Calculations on Zr2As (I4/mmm, No. 139) (+2% axial strain along [001] at fixed cross-section) with r2SCAN yield a D(E) averaged from about 0.2 eV below to about 0.2 eV above E_F of 0.563 states/eV per atom, an elastic strain energy of 5.612 meV per atom and a σ (uniaxial, tension positive) of 4.436 GPa.
Calculations on SnAg2CoSe4 (I-4, No. 82) with PBEsol+SOC (remark: not the ground state) yield a D(E) averaged from about 0.2 eV below to about 0.2 eV above E_F of 0.395 states/eV per atom, a largest on-site spin moment of 1.929 μ_B and a magnitude of the largest atomic orbital magnetic moment of 0.137 μ_B.
Calculations on Al4Ga3ZnCa2 (P-4m2, No. 115) with PBEsol yield a D(E) averaged from about 0.2 eV below to about 0.2 eV above E_F of 0.185 states/eV per atom.
Calculations on Sc4S3 (R-3m, No. 166) with rVV10 yield a D(E) averaged from about 0.2 eV below to about 0.2 eV above E_F of 0.622 states/eV per atom.